{"compound": "PtPdGeSi", "space_group": "Pm", "system": "uniaxially strained by -1% along [001]", "method": "r2SCAN", "largest Pt–ligand distance in the first coordination shell [angstrom]": 3.087, "mean transverse strain ε_trans [%]": 0.367}
{"compound": "Au8AgSn2", "space_group": "C2/m", "method": "SG4", "remark": "doubtful: it includes the strain energy of another functional's geometry", "ΔHf [eV/atom]": -0.07}
{"compound": "C16H22O8", "space_group": "P-1", "method": "HSE06+D3(BJ)", "remark": "doubtful: the cell isn't fully relaxed", "softest optical mode frequency at q = 0 (negative if unstable) [1/cm]": 45.70}
{"compound": "Ba2NiCuAs2", "space_group": "P-6m2", "system": "at the lattice parameters of Sr2NiCuAs2", "method": "HSE06", "DOS near EF (about ±0.2 eV) [states/eV per atom]": 0.290}
{"compound": "VMn2", "space_group": "Fd-3m", "method": "MS2", "DOS near EF (about ±0.2 eV) [states/eV per atom]": 1.289}
{"compound": "ErAlB2O6", "space_group": "R-3", "method": "PBEsol+SOC", "magnetization M [μB per atom]": 0.29}
{"compound": "barium iron tantalate", "space_group": "P4/mmm", "system": "ordered P4/mmm structure with 67% unlike-atom pairs", "method": "PET-OMat-S (machine-learned potential)", "remark": "not the ground state", "single-crystal elastic constant C44 [GPa]": 101.2, "highest Γ-point phonon frequency of the simulation cell [1/cm]": 794.9, "E_rel (reference: P4/mmm ordering, 33% unlike pairs) [meV/atom]": -12.84, "Poisson's ratio from the Hill-averaged bulk and shear moduli": 0.252, "aggregate compressional wave velocity VP [km/s]": 5.923, "aggregate shear-wave velocity VS [km/s]": 3.413}
{"compound": "SmNiRuGe2", "space_group": "I-4m2", "method": "MVS", "magnetization M [μB per atom]": 1.16}
{"compound": "WRh", "space_group": "Pmma", "method": "HSE06", "softest optical mode frequency at q = 0 (negative if unstable) [1/cm]": 61.09}
{"compound": "NaLiRaSnSe4", "space_group": "I-4", "system": "-2.4% biaxial strain in the (001) plane, other dimensions held", "method": "r2SCAN", "energy at which optical absorption first reaches 10 per micrometre [eV]": 3.021, "optical reflectivity at a wavelength of 589 nm [%]": 19.23, "optical constant n at 589 nm": 2.562, "k at 589 nm": 0.000, "optical constant n at 193 nm": 1.987, "k at 193 nm": 1.780}
{"compound": "RuPdGe2Si2", "space_group": "R-3m", "method": "PBEsol+DMFT", "largest long-lived d-shell local moment in the paramagnetic state [Bohr magnetons]": 0.067, "largest unscreened (instantaneous) d-shell local moment [Bohr magnetons]": 1.398, "mass enhancement factor": 1.055}
{"compound": "RbMoBr6", "space_group": "R-3m", "method": "PBEsol", "DOS near EF (about ±0.2 eV) [states/eV per atom]": 0.649, "spin polarization near EF [%]": 99.20, "maximum local spin moment [Bohr magnetons]": 0.877}
{"compound": "TiAl7", "space_group": "Fm-3m", "system": "+2% biaxial strain in the (001) plane, other dimensions held", "method": "HSE06", "DOS near EF (about ±0.2 eV) [states/eV per atom]": 0.564, "strain-induced change in total energy [meV/atom]": 7.498, "direction-averaged in-plane stress σip (positive for tension) [GPa]": 3.744}
{"compound": "Na3Ag3As2", "space_group": "R-3m", "system": "at the lattice parameters of Na3Ag3Sb2", "method": "r2SCAN", "median ħω of optical transitions [eV]": 2.651}
{"compound": "Hf3ZrSi2Te2", "space_group": "P3m1", "method": "PBEsol", "volume [Å³ per atom]": 21.0}
{"compound": "UAgSn", "space_group": "P63/mmc", "method": "r2SCAN", "volume [Å³ per atom]": 22.3}
{"compound": "Fe4Pd4Pt5", "space_group": "I4/m", "method": "PET-OMat-S (machine-learned potential)", "ΔHf [eV/atom]": -0.17}
{"compound": "Cu4PbSiS4Se2", "space_group": "Cm", "system": "-1.2% (001) biaxial strain", "method": "r2SCAN", "lattice parameter along the a axis [angstrom]": 6.567, "b [angstrom]": 11.45, "c-axis length [angstrom]": 6.694, "volumetric mass density [g/cm3]": 5.357, "average nearest-neighbor distance [angstrom]": 2.254, "min. S–1NN distance [angstrom]": 2.152}
{"compound": "InGeSb", "space_group": "R3m", "method": "MS1", "volume [Å³ per atom]": 26.0}
{"compound": "TiHfZrTaSe8", "space_group": "Cm", "method": "r2SCAN+rVV10", "DOS near EF (about ±0.4 eV) [states/eV per atom]": 0.342}
{"compound": "low cristobalite (silica)", "system": "+4.5% shear deformation between [001] and [100]", "method": "HSE06", "strain-induced change in total energy [meV/atom]": 7.322, "stress in shear [GPa]": 3.338}
{"compound": "InGa2TeSe2", "space_group": "P3m1", "system": "+2% biaxial strain in the (0001) plane", "method": "HSE06+D3", "perpendicular strain ε⊥ along the (0001) normal [%]": -1.517}
{"compound": "ruthenium tetroxide", "space_group": "C2/c", "method": "LDA", "theoretical band gap [eV]": 2.36}
{"compound": "InAlW2O8", "space_group": "P-3m1", "method": "PBEsol0", "theoretical minimum direct band gap [eV]": 6.125, "median ħω of optical transitions [eV]": 9.907}